crystal & symmetry & case & theory & remark & result & experiment \\
\hline
hexagonal LiAgTe & P$\bar{6}$m2, hexagonal & - & GGA-PBEsol & - & formation energy from the elements -0.33 eV per atom & - \\
SrRuSi3 & I4mm & - & GGA-PBEsol & - & single-crystal elastic constant C33 180.9 GPa; single-crystal elastic constant C44 53.89 GPa; ħω_p (directional average) 4.337 eV; Drude plasma frequency for light polarized in the basal plane 4.553 eV; c-axis Drude plasma frequency 3.870 eV; ρ$_{0λ}$ averaged over transport directions 15.15 10⁻¹⁶ Ω m² & - \\
tetragonal Ni$_5$PdCu$_2$ & I4/mmm, tetragonal & - & EAM (force field) & - & atomic volume 11.7 Å^3/atom & - \\
orthorhombic Nb$_2$ZnGa$_5$ & Cmmm, orthorhombic & - & HSE & - & theoretical bandgap energy 0.00 eV & - \\
tetragonal Tl$_2$CdZnF$_6$ & P4/mmm, tetragonal & -1.2% biaxial strain in the (001) plane & r²SCAN & - & theoretical minimum direct band gap 4.492 eV & - \\
Zr4ZnSn & I422 & - & GGA-PBEsol & - & basal-plane ρλ 21.16 10⁻¹⁶ Ω m²; ρλ figure of merit for c-axis transport 10.35 10⁻¹⁶ Ω m²; ν (Hill average) 0.303; speed of sound (longitudinal, polycrystalline) 4.947 km/s; aggregate shear-wave velocity V$_S$ 2.631 km/s; Debye temperature from elastic constants 317.8 K & - \\
Al4SiGe3P4 & Cm & - & rMS-RPBEl & doubtful: the cell isn't fully relaxed & atomic volume 21.5 Å^3/atom & - \\
Ge3Te & P4/mmm & - & r2SCAN+rVV10 & doubtful & mean density of states in a window of roughly ±0.2 eV centred on E$_F$ 0.441 states/eV per atom; mean magnitude of the group velocity on the Fermi surface 8.394 10⁵ m/s & - \\
monoclinic RbTlCuAuI$_4$ & C2, monoclinic & -1% uniaxial strain along [100] & PET-OMat-S (machine-learned potential) & - & ΔE vs. the undeformed cell 0.154 meV/atom; σ (uniaxial, tension positive) -0.116 GPa & - \\
triclinic Sn$_2$PdTeS$_4$Se & P1, triclinic & - & LDA & doubtful & conduction-band effective mass 0.79 m_0 & - \\
h-BN & P63/mmc & - & HSE06+BSE & - & binding energy E$_b$ of the lowest-energy direct exciton 0.803 eV; optical gap (lowest bright exciton) 5.207 eV; n(589 nm) with excitonic effects 2.179 & exciton binding energy 130 meV, or 0.13 eV (hexagonal), refractive index 1.952 (3-coordinated, at 589 nm, mean over crystal directions) \\
rhombohedral BeHg$_3$Te$_3$S & R3m, rhombohedral & - & SOGGA & doubtful & conduction-band effective mass 0.05 m_0 & - \\
cubic MgZnGa$_4$O$_8$ & F$\bar{4}$3m, cubic & - & GGA-PBEsol & - & low-frequency dielectric constant 10.6 & - \\
tetragonal Cs$_2$Ba$_2$AsSb & P4mm, tetragonal & - & r²SCAN & - & cell length a 5.852 Å; unit-cell edge length c 8.677 Å; mass per unit volume 4.120 g/cm3; mean nearest-neighbor separation 3.462 Å; shortest Cs nearest-neighbour distance 3.686 Å; longest Cs bond length in the first coordination shell 3.694 Å & - \\
orthorhombic MgCuAl & Imma, orthorhombic & at 15 GPa & optB88-vdW & - & theoretical bandgap energy 0.00 eV & - \\
alpha-tin monosulfide & Pnma, orthorhombic & - & HISS & - & theoretical bandgap energy 1.54 eV & band gap 1.06 eV (single crystal, 300 K, indirect, XPS and IPES) \\
B3 magnesium selenide & - & -1.5% biaxial strain in the (110) plane & PBE0 & - & theoretical minimum direct band gap 4.282 eV & unstrained MgSe (zinc blende, F-43m): band gap 4.05 eV (300 K) \\
monoclinic RbBaBO$_3$ & C2/m, monoclinic & - & r2SCAN+D3(BJ) & - & formation energy from the elements -2.67 eV per atom & - \\
NiAs-type TiSe & P63/mmc & -1% biaxial strain in the (11-20) plane & HSE & - & lowest zone-centre optic mode frequency (negative when imaginary) 179.1 cm-1 & - \\
tetragonal ScSi$_2$NbO$_8$ & I$\bar{4}$m2, tetragonal & - & GGA-PBEsol & - & incompressibility 224 GPa & - \\
monoclinic Cu$_2$Al$_5$ & C2/m, monoclinic & - & rMS-RPBEl & - & mean density of states in a window of roughly ±0.2 eV centred on E$_F$ 0.330 states/eV per atom & - \\
tetragonal CaCo$_2$Ge$_2$ & I4/mmm, tetragonal & - & r²SCAN & - & lowest zone-centre optic mode frequency (negative when imaginary) 153.0 cm-1 & - \\
C11b Ti$_2$Pd & - & -0.75% uniaxial strain along [100] & EAM (force field) & - & ΔE vs. the undeformed cell 0.054 meV/atom; σ (uniaxial, tension positive) -0.103 GPa & - \\
rhombohedral Ta$_2$V$_2$C$_3$ & R3m, rhombohedral & - & PET-MAD-S 1.6 (machine-learned potential) & - & formation energy from the elements -0.60 eV per atom & - \\
orthorhombic ZrSn$_2$C$_3$ & Imm2, orthorhombic & - & GGA-PBEsol & without LO-TO splitting & highest phonon wavenumber at q = 0 (without LO–TO splitting) 633 cm-1 & - \\
Eu3Mg2Cu2P4 & P-3m1 & - & r²SCAN & - & lowest zone-centre optic mode frequency (negative when imaginary) 57.26 cm-1 & - \\
monoclinic CdHg$_2$In$_3$Sb$_3$O$_3$ & Cm, monoclinic & - & HSE & - & conduction-band effective mass 0.11 m_0 & - \\
tetragonal Ba$_2$ScO$_3$Cl & P4/nmm, tetragonal & - & r²SCAN & - & atomic volume 18.8 Å^3/atom & - \\
tetragonal NaBaSF & P4/nmm, tetragonal & - & LDA & - & theoretical bandgap energy 3.36 eV & - \\
CuGe2As3 & Imm2 & - & LDA & - & mean density of states in a window of roughly ±0.2 eV centred on E$_F$ 0.106 states/eV per atom & - \\
rhombohedral Lu$_2$RuNi$_3$ & R$\bar{3}$m, rhombohedral & - & r2SCAN-L & - & mean density of states in a window of roughly ±0.2 eV centred on E$_F$ 0.945 states/eV per atom & - \\
trigonal HfZrSnSe$_6$ & P312, trigonal & -1.5% biaxial strain in the (0001) plane, other dimensions held & r2SCAN+D3(BJ) & without LO-TO splitting & highest phonon wavenumber at q = 0 (without LO–TO splitting) 250 cm-1 & - \\